{"compound": "Ca-doped monoclinic HfO2 (P21/c) with Ca on 9.38% of cation sites and charge-compensating vacancies on 4.69% of O sites", "system": "no applied stress, one SQS realization with cell contents Hf29Ca3O61", "method": "r2SCAN+rVV10", "remark": "not checked against measurements", "pseudocubic lattice parameter, shortest axis [angstrom]": 5.133, "median of the three pseudocubic lattice parameters [angstrom]": 5.195, "pseudocubic long-axis length [angstrom]": 5.284}
{"compound": "wurtzite BeO", "system": "molybdenum replacing beryllium, dopant-favourable growth limit, (Δμ_Mo, Δμ_Be) = (0, -2.78) eV with respect to the elements", "method": "r2SCAN with HSE06 band edges", "remark": "not converged with the cell's size; an unsure finite-size correction; not checked against measurements", "defect formation energy at the valence band maximum (q = -4) [eV]": 39.67}